First-principles data

r²SCAN run on orthorhombic Ti3C2N(0 1 0) surface [Immm], d_slab = 6.4 Å finished: workfunction = 3.66 eV
LDA run on tetragonal Li2TlCl3 [P-4m2] finished: electron effective mass m* = 0.43 mₑ
HSE06 run on HfCo4As2 [P42/mnm], (100) surface, 10.4 Å film finished: theoretical band gap = 0.00 eV
HISS run on BaTiN2 [P4/nmm] finished: theoretical max. energy gap near E_F = 2.322 eV, theoretical energy gap between occupied and unoccupied states = 2.322 eV
r²SCAN run on CrB-type titanium monoboride(1 0 0) surface, d_slab = 9.8 Å finished: avg. NN distance r_NN = 2.038 Å, slab thickness d between the centres of the outermost atoms = 8.102 Å, shortest interatomic contact = 1.730 Å
r²SCAN run on orthorhombic Ti2In2AgAl3 [Pmmm] finished: avg. distance from In to its 12 NNs = 2.911 Å
HSE06 run on CrTiHfN3 [P3m1], (11-20) surface, 9.2 Å film (remark: not the ground state; doubtful: it includes the strain energy of another functional's geometry) finished: surface formation energy = 2.57 J/m2
r²SCAN run on cubic Li2CdGe(1 1 0) surface [Fm-3m], d_slab = 4.5 Å (remark: doubtful) finished: workfunction = 3.53 eV
PBEsol run on orthorhombic Ba4BiTeO [Cmcm], neutral Ba-site vacancy (V_Ba) (13-fold site), 28 atoms/cell (remark: doubtful: it relaxed to a cell whose proportions differ from the given one's by over 8%) finished: electronic density of states near the Fermi level (within about 0.4 eV) = 0.458 states/eV per atom
MACE-MPA-0 (machine-learned potential) run on hexagonal CrRhAs(10-10) surface [P-62m], d_slab = 11.1 Å (remark: not the ground state) finished: surface formation energy = 1.20 J/m2
AM05 run on Sr3Au4Al2 [C2/m], Ag substituting for Au (3-fold site), 1 in 12 finished: electronic density of states near the Fermi level (within about 0.4 eV) = 0.538 states/eV per atom
HSE06 run on tetragonal Hf2Nb2CN3 [P4/mmm], neutral Hf-site vacancy (V_Hf) (next to 2 C and 4 N), 32 atoms/cell finished: electronic density of states near the Fermi level (within about 0.4 eV) = 0.229 states/eV per atom
PBEsol run on tetragonal Ca3Zn2Ga(1 1 0) surface [P4/mmm], d_slab = 7.6 Å finished: workfunction = 3.21 eV
HSE06 run on rhombohedral zinc(II) selenide(11-20) surface [R3m], d_slab = 10.0 Å finished: electron affinity = 3.47 eV; vs experiment: ZnSe (cubic, F-43m): electron affinity 4.09 eV
PBEsol run on orthorhombic Sr2PdNi3Ge4 [C222], As dopant on a Ge site (As_Ge) (site 1 of 3), on 1 of 12 sublattice sites finished: electronic density of states near the Fermi level (within about 0.4 eV) = 0.580 states/eV per atom
PBEsol run on monoclinic La4RhPtTe2 [P2/m], neutral La-site vacancy (V_La) (next to 2 Pt, 1 Rh and 3 Te), 32 atoms/cell finished: electronic density of states near the Fermi level (within about 0.4 eV) = 0.589 states/eV per atom
r²SCAN run on monoclinic HfPt4In [P21/m] finished: unit-cell parameter a = 3.990 Å, unit-cell parameter b = 5.591 Å, c lattice constant = 9.674 Å
r2SCAN+SOC run on hexagonal La6RhZn2 [P-62m], neutral interstitial Rh (Rh_i), 27 atoms/cell finished: electronic density of states near the Fermi level (within about 0.4 eV) = 1.104 states/eV per atom
r²SCAN run on orthorhombic HfTi2Sb(0 1 0) surface [Cmcm], d_slab = 10.0 Å finished: avg. NN distance r_NN = 2.786 Å, slab thickness d between the centres of the outermost atoms = 6.680 Å, shortest interatomic contact = 2.785 Å
r²SCAN run on MgBeSi2As4 [I-4] finished: bulk modulus K = 74 GPa
HSE06 run on tetragonal NbGeAs(1 0 0) surface [P4/nmm], d_slab = 7.1 Å finished: workfunction = 4.43 eV
r2SCAN+SOC run on hexagonal BaZnSn [P63/mmc], Al dopant on a Zn site (Al_Zn), on 1 of 8 sublattice sites finished: ΔE_sub = 0.20 eV
HISS run on monoclinic Sn5S6(0 1 0) surface [C2/m], d_slab = 16.9 Å finished: theoretical E_g^dir = 0.946 eV
HSE06 run on orthorhombic ZrNbMo [Imma] finished: electronic density of states near the Fermi level (within about 0.4 eV) = 0.908 states/eV per atom, polycrystalline shear modulus in the Voigt-Reuss-Hill approximation = 53.13 GPa, modulus of elasticity (Hill average) = 144.9 GPa, VRH Poisson's ratio = 0.363
MACE-MPA-0+D3(BJ) (machine-learned potential) run on monoclinic Mg2CdZn2O5 [C2], neutral Mg-site vacancy (V_Mg), 30 atoms per supercell, pure elements as reference finished: formation energy = 7.48 eV
r²SCAN run on monoclinic Pb2HgSnTe4 [P2/m] finished: electronic density of states near the Fermi level (within about 0.4 eV) = 0.283 states/eV per atom
r²SCAN run on orthorhombic TaMoSe3Te [Pmm2], neutral Te-site vacancy (V_Te), 24 atoms per supercell, pure elements as reference (remark: doubtful: it includes the strain energy of another functional's geometry) finished: formation energy = 2.04 eV
N12 run on trigonal Li2CrO2F [P-3m1], neutral interstitial O (O_i), 24 atoms/cell (remark: not the ground state) finished: theoretical max. energy gap near E_F = 0.821 eV, theoretical energy gap between occupied and unoccupied states = 0.821 eV
r2SCAN+SOC run on rhombohedral CsRhSe2 [R-3m] finished: theoretical band gap = 1.05 eV
r²SCAN run on monoclinic Sr3Ga2Al2 [C2/m], Tl dopant on an Al site (Tl_Al), on 1 of 8 sublattice sites finished: ΔE_sub = -0.07 eV
r²SCAN run on SrRh2Zn2 [I4/mmm], neutral Rh vacancy (4-fold site), 30-atom cell finished: electronic density of states near the Fermi level (within about 0.4 eV) = 0.485 states/eV per atom
PBEsol run on Tl3InCu2Cl4Br4 [Amm2] finished: formation energy from the elements = -0.74 eV atom⁻¹